Computed values

| compound | symmetry | system | theory | result |
|---|---|---|---|---|
| KLiPO3F·H2O | No. 14 | T = 300 K | r2SCAN meta-GGA | lattice thermal conductivity within one 100 nm grain (a) 1.2 W/(m K) |
| CsPbPO4 | No. 62 | T = 300 K | r2SCAN meta-GGA | lattice thermal conductivity within one 100 nm grain (b) 1.1 W/(m K) |
| La2O2(CO3) | No. 15 | T = 300 K | r2SCAN meta-GGA | lattice thermal conductivity within one 100 nm grain (a) 2.0 W/(m K); lattice thermal conductivity within one 100 nm grain (b) 2.0 W/(m K); lattice thermal conductivity within one 100 nm grain (c) 2.1 W/(m K) |
| AlNbO4 | I41md | at 300 K | r2SCAN meta-GGA | lattice thermal conductivity within one 100 nm grain (a) 3.9 W/(m K); lattice thermal conductivity within one 100 nm grain (b) 3.9 W/(m K); lattice thermal conductivity within one 100 nm grain (c) 3.1 W/(m K) |
| RbIn(SeO4)2 | R-3 | at 300 K | r2SCAN meta-GGA | lattice thermal conductivity within one 100 nm grain (a) 1.4 W/(m K); lattice thermal conductivity within one 100 nm grain (b) 1.4 W/(m K) |
| Ga2TiO5 | No. 15 | T = 300 K | r2SCAN meta-GGA | lattice thermal conductivity within one 100 nm grain (a) 2.1 W/(m K); lattice thermal conductivity within one 100 nm grain (b) 2.4 W/(m K); lattice thermal conductivity within one 100 nm grain (c) 2.8 W/(m K) |
| AgBS2 | No. 161 | T = 300 K | r2SCAN meta-GGA | lattice thermal conductivity within one 100 nm grain (c) 0.39 W/(m K) |
| Cs2Al2O(PO4)2 | No. 2 | T = 300 K | r2SCAN meta-GGA | lattice thermal conductivity within one 100 nm grain (a) 1.7 W/(m K); lattice thermal conductivity within one 100 nm grain (b) 1.8 W/(m K) |
| GaPO3S | P1 | at 600 K | r2SCAN meta-GGA | lattice thermal conductivity within one 100 nm grain (a) 2.7 W/(m K); lattice thermal conductivity within one 100 nm grain (b) 2.8 W/(m K); lattice thermal conductivity within one 100 nm grain (c) 3.7 W/(m K) |
| Cs2PtTeO6 | No. 164 | T = 300 K | r2SCAN meta-GGA | lattice thermal conductivity within one 100 nm grain (a) 0.56 W/(m K); lattice thermal conductivity within one 100 nm grain (b) 0.56 W/(m K); lattice thermal conductivity within one 100 nm grain (c) 20 W/(m K) |
| Mn2Ru(CN)6 | No. 162 | T = 300 K | r2SCAN meta-GGA | lattice thermal conductivity within one 100 nm grain (a) 2.5 W/(m K); lattice thermal conductivity within one 100 nm grain (b) 2.5 W/(m K); lattice thermal conductivity within one 100 nm grain (c) 3.3 W/(m K) |
| Cu3VO6 | No. 36 | T = 300 K | r2SCAN meta-GGA | lattice thermal conductivity within one 100 nm grain (a) 1.9 W/(m K); lattice thermal conductivity within one 100 nm grain (b) 0.83 W/(m K); lattice thermal conductivity within one 100 nm grain (c) 3.2 W/(m K) |